Simulation summary

GGA-PBEsol gives the B2 W0.5Mo0.5 (110) surface (Pm-3m) (13.3 Å film) a WF of 4.71 eV.
GGA-PBEsol gives a (001)-oriented film of zinc metastannate (about 12 Å thick, with Se for the outermost O) a WF of 4.71 eV.
GGA-PBE gives the bismuth-I (11-20) surface (11.5 Å film) a WF of 4.22 eV. In the lab, Bi (R-3m) shows a work function of 4.22 eV (relatively uncertain value, photoemission).
r²SCAN+SOC gives the Na2Au (101) surface (I4/mcm) (4.3 Å film) a WF of 2.78 eV.
GGA-PBEsol predicts that the MgMnMo2N4 (11-20) surface (P-3m1) (5.7 Å film) has a WF of 4.14 eV.
GGA-PBEsol predicts that the MoRu (110) surface (Pm-3m) (8.8 Å film) has a WF of 4.80 eV.
GGA-PBE predicts that a (0001)-oriented film of tellurium (about 8 Å thick, with S for the outermost Te) has a WF of 5.31 eV.
GGA-PBEsol predicts that the C40 chromium disilicide (0001) surface (P6_222) (8.5 Å film) (remark: doubtful) has a WF of 4.23 eV. Experimentally, CrSi2 (C40, P6222) has a work function of 3.9 eV.
GGA-PBE predicts that the Fe2CoAg (110) surface (Pmmm) (4.3 Å film) has a WF of 4.49 eV.
PBE+D3 predicts that a (10-10)-oriented film of AuAgSn2 (about 7 Å thick, with Pb for the outermost Sn) has a WF of 3.81 eV.
rev-vdW-DF2 predicts that a freestanding sheet of TaWS4 (Cm) (1 layer) has a WF of 5.89 eV.
r²SCAN predicts that the CoPdSi2 (001) surface (P2_1) (13.8 Å film) has a WF of 4.91 eV.
r²SCAN predicts that the Heusler MnNi2Sb (110) surface (Fm-3m) (8.4 Å film) has a WF of 4.37 eV.
GGA-PBE gives the Ni3Pd (100) surface (Pmmn) (8.4 Å film) a WF of 5.05 eV.
GGA-PBEsol predicts that the (101) surface of CuO (P42/mmc) (10.1 Å film) has a WF of 5.50 eV. Experiment gives CuO (C2/c) a work function of 5.34 eV (photoemission).
PBE+D3(BJ) gives a freestanding sheet of NbW2S6 (Cm) (1 layer) a WF of 5.74 eV.
PW91 gives the (110) surface of TeSe (P4/mmm) (17.2 Å film) a WF of 4.66 eV.
LDA gives the FeNiB (110) surface (Fmmm) (7.1 Å film) a WF of 4.93 eV.
GGA-PBEsol gives the antifluorite diiridium phosphide (111) surface (16.1 Å film) a WF of 5.11 eV.
GGA-PBEsol gives the BaPtSi3 (100) surface (I4mm) (8.8 Å film) a WF of 3.72 eV.
r²SCAN gives the PdNi2 (10-10) surface (P-3m1) (4.6 Å film) a WF of 4.71 eV.
r²SCAN gives the epsilon-tantalum nitride (10-10) surface (P-62m) (6.0 Å film) a WF of 3.56 eV. Experimentally, TaN (phase not stated) has a work function of 4.3 eV (film, approximate, gate metal).
PBE+D3(BJ) predicts that a sheet of ZrMo2S6 (Cm) (2 layers) has a WF of 5.99 eV.
GGA-PBEsol predicts that the CsVBr3 (11-20) surface (P6_3/mmc) (14.9 Å film) (remark: not the ground state) has a WF of 3.02 eV.